* MgLa2Y [I-4m2], neutral La vacancy (site 1 of 2), 36-atom cell, from the pure elements: PBEsol defect formation enthalpy ΔHf 1.54 eV